Simulation summary

We ran PBE on a nickel dopant on a silver site in AgCuIn4 in I422 (sublattice concentration 1/4) and found that its energy of substitution is -0.30 eV.
We ran PBEsol on Se substituting for Cl in Ca2AsCl in P3m1 (1 in 9) and found that its energy of substitution is 1.79 eV.